Calculated properties

hexagonal CaY4Si3O13 in P63 | DFT-r2SCAN | powder SHG coefficient: 0.12 pm/V | maximum SHG coefficient d for parallel pump and harmonic polarizations: 0.28 pm/V | nonlinear optical Miller delta δ_M: 0.009 pm/V
WOF4 in I4 | DFT-r2SCAN | powder SHG coefficient: 3.23 pm/V | maximum SHG coefficient d for parallel pump and harmonic polarizations: 6.45 pm/V | nonlinear optical Miller delta δ_M: 0.690 pm/V
rhombohedral ordered Cd0.8Zn0.2S in R3m | DFT-r2SCAN | powder SHG coefficient: 12.5 pm/V | maximum SHG coefficient d for parallel pump and harmonic polarizations: 20.2 pm/V | nonlinear optical Miller delta δ_M: 0.137 pm/V
monoclinic GaP3O9 in Cc | DFT-r2SCAN | powder SHG coefficient: 0.40 pm/V | maximum SHG coefficient d for parallel pump and harmonic polarizations: 0.61 pm/V | nonlinear optical Miller delta δ_M: 0.094 pm/V